{"formula": "α-cristobalite SiO2(101) with 4.9 single silanols per nm²", "case": "band of the antisymmetric N-C stretch of CH3 bonded to N (mixed with the rock of CH3 bonded to N; the lower in wavenumber of 2 such; one mode per cell) at the reacting site after the step O-H* + HfCp(NMe2)3 → O-Hf(NMe2)3* + CpH, 1.6 nm² cell", "xc": "rev-vdW-DF2", "remark": "the product may have lower forms", "mean internuclear distance r of the bonds taking part in the stretch [angstrom]": 1.472}